[HSE] LaNi (Cmcm): electronic density of states near the Fermi level (within about 0.2 eV) = 0.662 states/eV per atom, mean Fermi speed = 4.571 10⁵ m/s
[GGA-PBEsol] Pt2NiGe (Fmmm): ΔEf = -0.37 eV/atom
[rSCAN] ZnTiCl6 (R-3): theoretical minimum direct energy gap = 2.224 eV
[PET-OMat-S (machine-learned potential)] ErIrSi3 (I4mm): polycrystalline shear modulus in the Voigt-Reuss-Hill approximation = 49.35 GPa, Young's modulus E in the Hill approximation = 131.4 GPa, single-crystal elastic constant C11 = 170.2 GPa, single-crystal elastic constant C12 = 104.2 GPa, single-crystal elastic constant C13 = 97.53 GPa, single-crystal elastic constant C33 = 239.1 GPa